Simulation summary

crystal & space group & system & theory & result \\
\hline
PtSTe & P3m1 & bismuth-on-tellurium substitution (BiTe), 1 in 9 & SCAN & DOS near EF (about ±0.4 eV) 0.209 states/eV per atom \\
Au2LaSi2 & I4/mmm & silver-on-gold substitution (AgAu), 1 in 10 & WC & DOS near EF (about ±0.4 eV) 0.279 states/eV per atom \\
Ge11Si4C & Pm & - & GFN1-xTB (tight binding) & DOS near EF (about ±0.4 eV) 0.134 states/eV per atom \\
ordered W0.25Mo0.75Si2 & C2/m & neutral silicon vacancy (VSi) (site 4 of 4), 36-atom cell & r²SCAN & DOS near EF (about ±0.4 eV) 0.317 states/eV per atom \\
ZrHf3CN3 & R3m & selenium-on-carbon substitution (SeC), 1 in 4 & PBE & DOS near EF (about ±0.4 eV) 0.280 states/eV per atom \\
HfSi5C4Ge2 & Pmm2 & nitrogen-on-carbon substitution (NC) (site 1 of 4), 25% N & PBE & DOS near EF (about ±0.4 eV) 0.262 states/eV per atom \\
Al2RuNb & I-4m2 & - & PBE & DOS near EF (about ±0.4 eV) 0.521 states/eV per atom \\
HfZr2N3 & I4/mmm & Pb substituting for Hf, 1 in 5 & r²SCAN & DOS near EF (about ±0.4 eV) 0.303 states/eV per atom \\
TaW2N3 & P-6m2 & C substituting for N (next to 6 W), 1 in 12 & PBE & DOS near EF (about ±0.4 eV) 0.422 states/eV per atom \\
HfAl3 & C2/m & - & r²SCAN & DOS near EF (about ±0.4 eV) 0.252 states/eV per atom \\
TaWTiC3 & I4mm & - & PBE+rVV10L & DOS near EF (about ±0.4 eV) 0.328 states/eV per atom \\
Si3C2Ge & I-4m2 & P substituting for Ge, 1 in 5 & r2SCAN+rVV10 & DOS near EF (about ±0.4 eV) 0.102 states/eV per atom \\
AlZr2 & I4/mcm & neutral nitrogen interstitial (N_i), 24-atom cell & PBEsol & DOS near EF (about ±0.4 eV) 0.954 states/eV per atom \\
VTa2C3 & Immm & - & PBE & DOS near EF (about ±0.4 eV) 0.461 states/eV per atom; direction-averaged Drude plasma frequency 5.972 eV; direction-averaged ρλ 8.153 10⁻¹⁶ Ω m²; TaC–VC mixing energy (Fm-3m endmembers as reference) 29.66 meV atom⁻¹ \\
MoGeSi & I4mm & tungsten-on-molybdenum substitution (WMo), 20% W & PBE & DOS near EF (about ±0.4 eV) 0.192 states/eV per atom \\
Al4Cu3Ni & P4/mmm & - & PBE & DOS near EF (about ±0.4 eV) 0.239 states/eV per atom \\